Calculations on an O atom (bonded to C; one of 7 alike) of intact adsorbed Co2(CO)8 on bare CoSi2(111), ending in a Si-Co-Si trilayer (coverage 0.91 per nm²) with PBEsol ΔSCF on r2SCAN+rVV10 geometries (remark: not checked against measurements; at best metastable, as a reacted form is lower; a charge-transfer final state, so the main line may lie higher) yield a ΔEB(O 1s) + Φ(adsorbate-free surface), relative to the average over 6 O bonded to C in gaseous Co2(CO)8 of -1.71 eV.